1. α-quartz SiO₂(0001) with 9.7 geminal silanols per nm² after 9.7 OH per nm² were exchanged for Cl, one impact of a neutral 50 eV Ar atom, incident along the normal, on a line that passes 1.93 Å from Cl 0.7 Å above the top and 0.54 Å from O 1.4 Å below the top, slab at 0 K, at the moment of the greatest force on the projectile: r2SCAN+rVV10 on r2SCAN geometries (remark: not checked against measurements; one trajectory, not a mean) potential energy with respect to the substrate at rest and the projectile at infinite separation 19.98 eV